DFT results

Task: estimate the hybrid DFT (HSE06) result for LiScS2 (Pm).
Answer: calculated minimum direct energy gap 2.08 eV

Q: What does hybrid DFT (HSE06) give for elpasolite K2NaScF6 (Fm-3m)?
A: The net magnetization is 0.00 μB per atom.

Task: estimate the DFT (r2SCAN) result for Na4SnSe4 (P-421c).
Answer: volumetric mass density 3.59 g/cm^3, signed distance to the hull of all other phases (positive above) -30 meV/atom and cohesive energy E_c 3.06 eV atom⁻¹
Experiment gives Na4SnSe4 (tetragonal) a density of 3.61 g/cm³ (single crystal, calculated from X-ray cell).

Task: estimate the hybrid DFT (HSE06) result for cesium silver antimony bromide double perovskite.
Answer: calculated minimum direct energy gap 2.68 eV

Q: What does r2SCAN+rVV10 give for half-Heusler RhSbTi (F-43m, No. 216)?
A: The volumetric mass density is 8.03 g/cm^3, the signed distance to the hull of all other phases (positive above) is -268 meV/atom and the cohesive energy E_c is 5.45 eV atom⁻¹.

Task: estimate the DFT-PBE result for orthorhombic BF7KSb (Pmn2_1, No. 31).
Answer: formation enthalpy -2.70 eV atom⁻¹

Task: estimate the DFT (r2SCAN) result for rhombohedral Gd2In3Pt15 (R-3m, No. 166).
Answer: formation enthalpy -0.65 eV atom⁻¹

Q: What does r2SCAN, averaged at 300 K give for NaBi(BO3)2 (R-3)?
A: The average hole effective mass is 4.98 mₑ.

Task: estimate the DFT (r2SCAN) result for cubic F3RbYb (Pm-3m, No. 221).
Answer: formation enthalpy -3.56 eV atom⁻¹

Q: What does hybrid DFT (HSE06) give for orthorhombic H3K2Pt (Cmmm, No. 65)?
A: The calculated minimum direct energy gap is 1.81 eV.

Q: What does DFT-PBE give for tetragonal rubidium tetrachloroplatinate (Rb2PtCl4) (P4/mmm, No. 123) (compare: mixture)?
A: The volume per atom (PBE) is 34.44 Å³/atom and the PBE formation energy is -1.397 eV atom⁻¹.

Q: What does r2SCAN+rVV10 give for orthorhombic Al4BiSe5 (Amm2, No. 38)?
A: The weight loss as selenium in the first decomposition step is 55.5 %.